Computed values

crystal  symmetry  case  theory  result
Y4Ga2O  I4/mmm  -  r²SCAN, harmonic  lowest optical phonon frequency ω_opt(Γ) in r2SCAN (< 0 if imaginary) 78 cm⁻¹; r2SCAN wavenumber of the highest optical mode at Γ excluding the non-analytical term 468 cm⁻¹; r2SCAN frequency of the softest cell-doubling mode (imaginary shown as negative) -22 cm⁻¹; max. imag. phonon freq. (r2SCAN, listed as negative, 0 if none) -22 cm⁻¹; maximum phonon energy ħω_max (r²SCAN) 509 cm⁻¹
Tb4C2N  R-3m  element: C  r²SCAN+rVV10, harmonic  lowest optical phonon frequency ω_opt(Γ) in r2SCAN (< 0 if imaginary) 52 cm⁻¹; r2SCAN wavenumber of the highest optical mode at Γ excluding the non-analytical term 552 cm⁻¹; r2SCAN frequency of the softest cell-doubling mode (imaginary shown as negative) 3 cm⁻¹; max. imag. phonon freq. (r2SCAN, listed as negative, 0 if none) 0 cm⁻¹; maximum phonon energy ħω_max (r²SCAN) 576 cm⁻¹; mode-averaged phonon frequency ω_avg from the r2SCAN meta-GGA 249 cm⁻¹
BaGdCl5  C2/c  -  harmonic phonons (r²SCAN+rVV10, with PBEsol's Born charges)  lowest optical phonon frequency ω_opt(Γ) in r2SCAN (< 0 if imaginary) 29 cm⁻¹; r2SCAN wavenumber of the highest optical mode at Γ excluding the non-analytical term 267 cm⁻¹; r2SCAN frequency of the softest cell-doubling mode (imaginary shown as negative) 16 cm⁻¹; max. imag. phonon freq. (r2SCAN, listed as negative, 0 if none) 0 cm⁻¹; maximum phonon energy ħω_max (r²SCAN) 286 cm⁻¹; mode-averaged phonon frequency ω_avg from the r2SCAN meta-GGA 147 cm⁻¹
Sr3TaAs3O  Pnma  -  r²SCAN, harmonic  lowest optical phonon frequency ω_opt(Γ) in r2SCAN (< 0 if imaginary) 25 cm⁻¹; r2SCAN wavenumber of the highest optical mode at Γ excluding the non-analytical term 674 cm⁻¹; r2SCAN frequency of the softest cell-doubling mode (imaginary shown as negative) 19 cm⁻¹; max. imag. phonon freq. (r2SCAN, listed as negative, 0 if none) 0 cm⁻¹; maximum phonon energy ħω_max (r²SCAN) 692 cm⁻¹; mode-averaged phonon frequency ω_avg from the r2SCAN meta-GGA 171 cm⁻¹